Relaxed structures from a DFT study of Al on Ga's site next to In on Ga's site in Ga2O3 (C2/m); on the Ga site with 6 O at 1.94 to 2.07 Å

They can include metastable forms, forms that only their symmetry keeps from distorting, and reference structures, such as a clean host or a free molecule. Many lattices were held, and may come from another functional. Learned potentials proposed many of the starting structures, and made any amorphous part.

A supercell with the defect (1 Al, 66 Ga, 1 In and 102 O atoms), relaxed in r2SCAN:
170
Lattice="-3.3507 -4.5598 -11.2842 -1.3888 -12.1593 5.641 -10.8679 6.0797 -5.6454" pbc="T T T"
Ga -13.516 1.52 -15.267
O -13.048 -4.56 -13.493
O -13.036 -1.526 -13.496
O -13.057 1.517 -13.492
Ga -10.179 -3.04 -12.957
Ga -10.181 -0.006 -12.953
O -9.178 -1.523 -12.668
O -9.181 -4.555 -12.634
Ga -13.402 -6.076 -12.329
Ga -13.403 -3.041 -12.334
Ga -13.402 -0.007 -12.337
O -11.519 0.002 -11.651
O -11.512 -6.076 -11.643
O -5.386 -4.558 -11.631
O -11.508 -3.048 -11.647
O -13.576 -7.606 -10.934
O -7.442 -6.081 -10.932
O -13.568 -4.563 -10.933
O -7.435 -3.037 -10.942
O -13.571 -1.521 -10.939
Ga -11.692 -7.615 -10.253
Ga -11.688 -1.51 -10.257
Ga -11.683 -10.639 -10.236
Ga -5.556 -6.082 -10.235
Ga -11.677 -4.566 -10.239
Ga -5.554 -3.04 -10.231
Ga -11.685 1.524 -10.245
O -9.79 -7.625 -9.958
O -3.648 -6.077 -9.912
O -9.76 -4.57 -9.854
O -9.787 -1.498 -9.946
O -9.776 1.53 -9.92
Ga -8.787 -3.012 -9.667
Ga -8.776 -9.12 -9.6
Ga -8.781 -6.124 -9.637
Ga -8.781 0.011 -9.625
O -12.043 -12.161 -9.085
O -12.038 -9.123 -9.072
O -5.897 -7.606 -9.087
O -12.052 -6.103 -9.1
O -5.919 -4.562 -9.062
O -12.062 -3.027 -9.112
O -5.893 -1.513 -9.087
O -12.045 0.006 -9.087
O -12.055 3.039 -9.084
O -8.296 -6.296 -7.882
O -8.254 -2.898 -7.921
O -8.314 0.034 -7.852
O -8.302 -12.161 -7.849
O -8.349 -9.098 -7.814
Ga -5.438 -13.679 -7.303
Ga -5.436 -10.64 -7.306
Ga -11.545 -9.119 -7.301
Ga -5.463 -7.609 -7.305
Ga -11.612 -6.133 -7.322
Ga -5.386 -4.563 -7.3
Ga -11.64 -3.012 -7.332
Ga -5.446 -1.516 -7.309
Ga -11.573 0.007 -7.311
Ga -11.576 3.043 -7.313
O -10.722 -4.563 -7.058
O -4.443 -12.159 -7.013
O -10.571 -10.652 -7.013
O -4.445 -9.119 -7.015
O -10.531 -7.605 -7
O -4.437 -6.105 -7.017
O -4.428 -3.025 -7.018
O -10.588 -1.524 -7.027
O -10.577 1.527 -7.021
O -10.578 4.56 -7.015
Ga -8.658 -13.68 -6.693
Ga -8.665 -10.645 -6.691
Al -8.669 -7.656 -6.663
In -8.675 -4.577 -6.733
Ga -2.523 -3.036 -6.69
Ga -8.669 -1.474 -6.687
Ga -8.668 1.542 -6.692
O -6.773 -13.676 -6.001
O -6.778 -10.639 -6.003
O -12.899 -9.119 -6.007
O -6.816 -7.626 -6.024
O -12.919 -6.1 -5.993
O -6.767 -1.503 -5.995
O -6.777 1.529 -6.005
O -6.673 -4.57 -5.946
O -8.831 -12.158 -5.287
O -8.841 -9.088 -5.312
O -8.826 -6.23 -5.272
O -2.704 -4.56 -5.29
O -2.708 -1.521 -5.285
O -8.834 0.018 -5.29
O -8.835 3.046 -5.291
O -8.817 -2.952 -5.245
Ga -6.938 -12.157 -4.603
Ga -6.939 -9.121 -4.608
Ga -13.084 -7.6 -4.594
Ga -6.927 -6.103 -4.588
Ga -6.926 -3.028 -4.577
Ga -6.937 0.006 -4.604
Ga -6.943 3.042 -4.603
O -5.035 -15.199 -4.27
O -5.031 -12.156 -4.272
O -5.029 -9.124 -4.273
O -11.184 -7.606 -4.261
O -5.023 -6.094 -4.259
O -11.135 -4.563 -4.296
O -5.025 -3.038 -4.256
O -11.174 -1.511 -4.271
O -5.03 0.005 -4.268
O -11.164 1.52 -4.279
Ga -4.04 -13.677 -3.978
Ga -4.031 -10.641 -3.977
Ga -10.164 -9.113 -3.991
Ga -4.025 -7.611 -3.972
Ga -10.167 -6.1 -3.978
Ga -4.035 -4.564 -3.98
Ga -10.173 -3.024 -3.968
Ga -4.036 -1.516 -3.975
Ga -10.169 0.004 -3.983
Ga -10.172 3.041 -3.982
O -7.306 -10.635 -3.448
O -7.274 -7.615 -3.433
O -7.315 -4.569 -3.442
O -7.28 -1.505 -3.43
O -7.297 1.522 -3.445
O -3.56 -13.673 -2.206
O -3.559 -10.639 -2.201
O -9.695 -9.106 -2.214
O -3.561 -7.606 -2.196
O -9.7 -6.08 -2.206
O -3.569 -4.564 -2.202
O -9.698 -3.037 -2.199
O -3.563 -1.518 -2.202
O -3.559 1.519 -2.207
Ga -6.835 -10.638 -1.673
Ga -6.825 -7.602 -1.658
Ga -6.833 -4.56 -1.665
Ga -6.821 -1.516 -1.657
O -5.835 -12.155 -1.379
O -5.833 -9.125 -1.369
O -5.835 -6.079 -1.37
O -11.961 -4.561 -1.377
O -5.83 -3.042 -1.387
Ga -3.933 -12.159 -1.042
Ga -3.935 -9.123 -1.035
Ga -10.058 -7.595 -1.047
Ga -3.928 -6.08 -1.041
Ga -10.058 -4.561 -1.048
Ga -3.924 -3.043 -1.045
Ga -3.918 0 -1.048
O -8.164 -7.598 -0.357
O -2.04 -6.076 -0.356
O -8.173 -4.568 -0.362
O -2.04 -3.039 -0.359
O -2.058 -9.106 -0.343
O -4.09 -10.64 0.358
O -4.1 -7.594 0.36
O -10.221 -6.081 0.355
O -4.096 -4.559 0.366
Ga -2.191 -10.641 1.041
Ga -2.212 -7.597 1.049
Ga -2.205 -4.562 1.042
O -6.425 -9.119 1.371
O -6.425 -6.077 1.38
Ga -5.424 -10.636 1.662
Ga -5.434 -7.598 1.664
O -2.558 -12.151 2.206
O -2.548 -9.125 2.204
O -2.569 -6.077 2.207
Ga -2.094 -12.159 3.981
